Calculated properties

Crystal & Space group & System & Theory & E$_{form}$ [eV] \\
\hline
monoclinic hafnium oxide & - & V$_\text{Hf}^{×}$, 24-atom cell, O-rich & SevenNet-0 (machine-learned potential) & 5.23 \\
MoSSe & P-6m2 & neutral Mo vacancy (next to 6 Se), 24-atom cell, from the pure elements & PBE+D3(BJ) & 5.11 \\